Crystal, Symmetry, Case, Method, Remark, Result
GaP (F-43m) with Te replacing 3.12% of the P atoms (7.7×10²⁰ cm⁻³), -, "neutral dopants in a periodic supercell, undoped r2SCAN lattice parameters, without SOC", DFT-r2SCAN, not checked against measurements, "band velocity relative to the undoped band's (corrected for the array's band folding, at the Fermi surface) 1.01; spectral weight kept by the unfolded band (at the Fermi surface) 92 %; share of the band on Te (at the Fermi surface) 2.6 %; share of the band on the replaced atom before doping (at the Fermi surface) 1.2 %"
amorphous Ga2O3, -, O atom (of those within 4 Å) whose 1s level changes most at an O vacancy (charge +2), LAK on r2SCAN geometries, such values missed their lab check; a learned potential made the glass; some sites aren't minima in HSE06; some sites include a lasting rearrangement of the glass, size of the quadrupole coupling C_Q of ¹⁷O (mean over 39 sites) 5.28 MHz; size of the quadrupole coupling C_Q of ¹⁷O (lowest of 39 sites) 3.38 MHz; size of the quadrupole coupling C_Q of ¹⁷O (highest of 39 sites) 7.37 MHz; scatter (1σ) of the size of the quadrupole coupling C_Q of ¹⁷O (over 39 sites) 1.03 MHz; size of the quadrupole coupling C_Q of ¹⁷O (mean over the 34 sites where it's bonded to 3 Ga) 5.43 MHz; size of the quadrupole coupling C_Q of ¹⁷O (mean over the 3 sites where it's bonded to 4 Ga) 3.74 MHz
zinc-blende GaAs, -, "vacancy–O defect pair (V_As–O_As), overall spin moment 1 μB when the defect charge is +1, 0 μB when it is 0, metastable arrangement when it is +1", DD-r2SCAN, one charge is never the lowest (negative U); one vibration describes it poorly; from an extrapolated curve; such values missed their lab check, "Huang Rhys factor (charge +1, from the geometry of charge 0) 51"
"initially bare Ru(10-10), after adsorbing 17.4 S per nm²", -, 0.92 nm² cell, r2SCAN+rVV10, "a rebuilt layer, which a real surface needn't reach; from a provisional projection; r2SCAN+rVV10's magnetism here may be an artefact", mean ICOHP of the intact back bonds to Ru before the modification (surface Ru bonded to 1 S of the added atoms) -1.45 eV; mean ICOHP of the intact back bonds to Ru after the modification (surface Ru bonded to 1 S of the added atoms) -1.45 eV
β-Si3N4(0001) with 6.0 NH2/nm² and 6.0 NH/nm², -, "band of the antisymmetric N-H stretch of hydrogen-bonded NH2 bonded to Si (one mode per cell) at the reacting site after the step N-H* + RuCp2 → N-Ru(C5H5)* + CpH, simulation cell of 1.5 nm²", DFT-PBEsol, "not checked against measurements; the product may have lower forms; rough, from few k-points", "infrared intensity (per cell, summed over both in-plane directions) 390 km/mol"
the aqueous cleavage of the Si-N bond of SiF3-NHSiH3 (a cluster model of silicon nitride) by H3PO4 with H3O⁺, -, "3 further explicit waters, etchant at 1 mol/L, its parts already together, associative path", LC-ωPBE-D3(BJ)/SMD//B3LYP-D4, "this method missed its lab check; in ωB97M-V/SMD it lies below a neighboring minimum, so is no barrier from that side", "Gibbs energy of the first transition state relative to the separated reactants (Si-O forms, 25 °C) 36.1 kJ/mol"
"Hf0.5Zr0.5O2:Er (Pca2₁, 6.25% cation-site substitution, 1.56% of O sites vacant for charge balance)", -, "(111)-oriented film at +2% epitaxial strain, biaxial, one Hf15Zr15Er2O63 special quasirandom structure, uniform switching through the t-phase", DFT-r2SCAN, not checked against measurements, "switching barrier 31.0 meV per formula unit; energy of the reversed state relative to the start, with the dopants left in place 9.0 meV per formula unit; spontaneous polarization (half the charge switched along c) 41.3 μC/cm²"
wurtzite AlN, P63mc, "Ge on Al's site next to interstitial H, charge +1, spin 1/2, about Cs symmetry, nucleus: Ge with 4 N at 1.87 Å, part of the defect, 2.52 Å from the atom with the most spin", DFT-HSE06, this charge is never the stable one, quadrupole coupling eQVzz/h of ⁷³Ge -3.61 MHz; field-gradient asymmetry η 0.68; net spin on the atom (in its Voronoi cell) 0.001 electrons; net s spin on the atom (in its PAW sphere) 0.001 electrons; net d spin on the atom (in its PAW sphere) -0.001 electrons
one Xe atom on free-standing graphene with a C6-ring vacancy, -, -, HSE06-D3(BJ) on r2SCAN+rVV10 geometries, "r2SCAN+rVV10 missed its lab check on the few such cases measured; partly strain, at r2SCAN+rVV10's lattice constant", energy relative to the free gas (at the transition state for passing through) 0.32 eV; barrier to pass through the sheet from its physisorption well 0.56 eV
"SiO2(101) (α-cristobalite, 4.9 single silanols/nm²)", -, "band of the Si-O stretch of OH bonded to Si (mixed with the motion of the slab's own bonds; the higher in wavenumber of 2 such; 2 modes per cell) at the reacting site before the step O-HfCl3* + MeNH2 → O-HfCl2(NHMe)* + HCl (earlier: HfCl4 binds at O-H and loses Cl as HCl), simulation cell of 1.6 nm²", DFT-PBEsol, such values missed their lab check in r2SCAN+rVV10, harmonic wavenumber (intensity-weighted mean) 970 cm-1
initially clean Mo(110) with 7.2 Cl atoms added per nm², -, "recoil ejection of MoCl2 from the surface, whole MoCl2 group kicked away from the surface along its normal, ligands shared with neighbours included, 10 Mo-Mo and 4 Cl-Mo surface bonds, Mo 1.90 Å below the topmost atom, 0.84 nm² slab cell at 0 K, single trajectory, 9.827 eV recoil", r2SCAN molecular dynamics, -, gain in potential energy (at 190.78 fs) 8.80 eV; gain in potential energy (at 257.76 fs) 9.28 eV
"hydroxylated monoclinic HfO2(-111), with 2.3 terminal OH, 2.3 bridging OH and 2.3 H2O per nm²", -, "one impact of a neutral 50 eV Ar atom, incident along the normal, aimed at a point 0.1 Å from the highest Hf atom, on a line that passes 1.78 Å from O 1.0 Å below the top and 0.10 Å from Hf 2.1 Å below the top, slab at 0 K", RPBE on r2SCAN geometries, "not checked against measurements; the pseudopotentials make the closest collision's repulsion too high; one trajectory, not a mean; too near zero to tell its sign", "lasting energy change (of the relaxed slab and whatever left it, at rest, over the untouched slab and the free projectile) 0.05 eV"